Simulation summary

1. Hg2SnSiAs4 [I-42m]: PET-MAD-S 1.6 (machine-learned potential) elastic constant C44 37.32 GPa, Poisson's ratio (Hill average) 0.317, longitudinal speed of sound in a polycrystal 3.788 km/s, transverse speed of sound in a polycrystal 1.962 km/s, elastic Debye temperature 219.9 K
2. F4 Li1 Na2 [Fd-3m]: LDA volume 12 Å³ per atom
3. Ba1 Cu2 Ni1 [R-3m]: r2SCAN+rVV10 formation energy 0.0 eV per atom
4. Au1 P2 Si4 [C2/m]: r²SCAN density 4.926 g/cm³, mean distance to the nearest neighbour 2.326 Å, lattice constant a 13.11 Å, lattice constant b 3.412 Å, lattice constant c 6.049 Å, β of the conventional cell 112.3 °
5. Ni2 Pd6 Ta1 [C2/m]: MACE-MPA-0 (machine-learned potential) volume 15 Å³ per atom
6. SrPbGe2O6 [Fm-3m]: HSE06 lattice constant a 7.635 Å, density 8.000 g/cm³, mean distance to the nearest neighbour 2.067 Å, shortest distance from O to its first shell of neighbours 1.909 Å, longest distance from O to its first shell of neighbours 1.909 Å
7. Al1 Cu1 Mg2 Te4 [I-42m]: MACE-MPA-0 (machine-learned potential) lowest optical phonon at the zone centre (negative if imaginary) 52.31 cm⁻¹
8. Mo6 Si1 Sn1 [P4/mmm]: HSE06 elastic constant C33 310.3 GPa, elastic constant C44 112.7 GPa, Poisson's ratio (Hill average) 0.364, longitudinal speed of sound in a polycrystal 5.952 km/s, transverse speed of sound in a polycrystal 2.751 km/s, elastic Debye temperature 370.3 K
9. As7 B3 Ga4 [R3m], biaxially strained by +2% in the (0001) plane: GW (G₀W₀@r2SCAN) theoretical smallest direct gap 0.779 eV
10. Cs2 O8 Sr1 Te2 [R-3m]: MS0 mean electron effective mass 0.52 electron masses
11. Cs4 K2 P1 Sb1 [P-6m2], uniaxial ε_[0001] = +2%, ε_⊥ = 0: HSE06 mean electron effective mass 0.19 electron masses
12. Ga1 In6 P7 [R3]: r²SCAN transverse speed of sound in a polycrystal 2.815 km/s, elastic Debye temperature 319.7 K